crystal	symmetry	theory	electron band mass [m0]
Pb2KRbO3	#155	r2SCAN	0.55